Simulation summary

diamond-cubic Ge (Fd-3m), As on Ge's site next to Sn on Ge's site by DFT-HSE06 -> binding energy (positive if they attract) (Fermi level at the valence band's top) 0.12 eV, binding energy (positive if they attract) (Fermi level at mid-gap) 0.12 eV, binding energy (positive if they attract) (Fermi level at the conduction band's bottom) 0.12 eV, binding energy (positive if they attract) (between neutral defects) 0.12 eV
monoclinic ZrO$_{2}$, oxygen interstitial adjacent to a tantalum atom occupying a zirconium lattice site by PBE0 (remark: Ta_Zr–O_i(+1) is lower with its parts further apart) -> binding energy (positive if they attract) (Ta_Zr(+1) + O_i(0) → Ta_Zr–O_i(+1)) -0.23 eV
ordered Hf$_{0.5}$Zr$_{0.5}$O$_{2}$ (Pc), tantalum atom occupying a hafnium lattice site adjacent to an aluminum atom occupying a hafnium lattice site, ordered mixed crystal by DFT-HSE06 -> binding energy (positive if they attract) (Al_Hf(0) + Ta_Hf(+1) → Al_Hf–Ta_Hf(+1)) 0.25 eV, binding energy (positive if they attract) (Al_Hf(-1) + Ta_Hf(+1) → Al_Hf–Ta_Hf(0)) 0.39 eV, binding energy (positive if they attract) (Al_Hf(-1) + Ta_Hf(0) → Al_Hf–Ta_Hf(-1)) 0.09 eV, binding energy (positive if they attract) (Al_Hf(-1) + Ta_Hf(-1) → Al_Hf–Ta_Hf(-2)) -0.03 eV
GaN, oxygen atom occupying a nitrogen lattice site adjacent to an iron atom occupying a gallium lattice site by DFT-HSE06 -> binding energy (positive if they attract) (Fe_Ga(0) + O_N(+1) → Fe_Ga–O_N(+1)) 0.09 eV, binding energy (positive if they attract) (Fe_Ga(-1) + O_N(+1) → Fe_Ga–O_N(0)) 0.91 eV